Calculated properties

When a two-dimensional structure of ZrBrCl (space group P21/m) (2 monolayers) is calculated with rVV10, the cleavage energy is 0.32 J m⁻².
When Hf5RuRh4 (space group P4/mmm) is calculated with r2SCAN meta-GGA, the a is 3.299 Å, the lattice parameter c is 15.73 Å, the density ρ is 13.63 g/cc, the mean nearest-neighbour distance is 2.812 Å and the minimum distance between any two atoms is 2.808 Å.
We ran r2SCAN meta-GGA on S_N in Ti3TaN (space group Pm-3m) (site fraction 1/8) and found that its a is 4.201 Å, its ⟨dNN⟩ (dopant site, 6-fold coordination) is 2.247 Å and its volume change per atom is 2.769 %.
When the (010) face of La6PS5 (space group C2/m) (18.6 Å thick film) is calculated with HSE06 hybrid DFT, the electron work function is 2.02 eV.
When Sb substituting for Ag (site 1 of 2) in Ag3PSe4 (space group Pmn21) (1 in 12) is calculated with DFT (PBEsol), the substitutional energy is 0.37 eV.
We ran SG4 on the (110) face of Ti6C3N2 (space group C2/m) (4.3 Å thick film) (remark: doubtful: it includes the strain energy of another functional's geometry) and found that its surface energy per unit area is 3.06 J m⁻².
We ran r²SCAN+rVV10 on Zr substituting for V (next to 1 Rh and 13 V) in V7Rh (space group I4/mmm) (1 in 28) and found that its D(E) averaged from about 0.4 eV below to about 0.4 eV above EF is 1.002 states/eV per atom.
When the (11-20) face of HfTiN2 (space group R-3m) (4.6 Å thick film) is calculated with r2SCAN meta-GGA, the electron work function is 3.31 eV.
We ran PBEsol+DMFT on Fe substituting for Al in gamma′-Ni3Al (space group Pm-3m) (25% Fe) and found that its largest screened d-shell local moment in the paramagnetic phase is 2.553 μB and its largest instantaneous d-shell magnetic moment is 2.781 μB.
When Se_S[0] in Pb2SSe (space group P4/nmm) (32-atom cell, μi = μi(pure element)) is calculated with vdW-DF-cx (remark: doubtful: it includes the strain energy of another functional's geometry), the E_f is 0.12 eV.
We ran optB88-vdW on V_In[0] in cobalt indate (CoIn2O4) (space group Fd-3m) (28-atom cell, μi = μi(pure element)) (remark: doubtful: it includes the strain energy of another functional's geometry) and found that its E_f is 3.13 eV.
When Sc4AgZn (space group P4/mmm) is calculated with HSEsol, the D(E) averaged from about 0.2 eV below to about 0.2 eV above EF is 0.964 states/eV per atom.